Na3Fe5O8 (space group P-4) by r²SCAN+U → density 3.84 g/cm³, energy above competing phases 33 meV/atom